formula & case & method & remark & binding energy (positive if bound) relative to interstitial F 7.0 Å into the amorphous InGaZnO4 (Fermi level at mid-gap of amorphous InGaZnO4) [eV] & binding energy (positive if bound) relative to interstitial F 7.0 Å into the amorphous InGaZnO4 (Fermi level at the CBM of amorphous InGaZnO4) [eV] \\
\hline
N on O's site with added F near the interface of amorphous SiO$_{2}$ on amorphous InGaZnO$_{4}$ (model 2) & d$_{int}$ = 1.5 Å (in a-InGaZnO$_{4}$, from interface #1) & r2SCAN & one site in one model; includes a wider rearrangement of the stack; not checked against measurements & 0.91 & 0.23 \\